Computed values

monoclinic Ga2O3, carbon-for-oxygen substitution (C_O), 3-fold O site (2 tetrahedral Ga neighbors), q = 0, off-site C configuration / HSE / on-site IFC of C (softest axis): 17.9 eV/Å² / on-site force constant of C along the intermediate principal axis: 25.4 eV/Å² / largest eigenvalue of the on-site force-constant matrix of C: 27.3 eV/Å²